| compound | space group | functional | result |
|---|---|---|---|
| titanium monosilicide | P6₃/mmc | HSE06 | lowest zone-centre optic mode frequency (negative when imaginary) 174.3 cm^-1 |
| TiW₂ | I4/mmm | PBEsol+DMFT | largest paramagnetic-state d-shell local moment at long times 0.093 μ_B; largest instantaneous d-electron local moment 1.596 μ_B; ratio of the quasiparticle effective mass to the band mass 1.048 |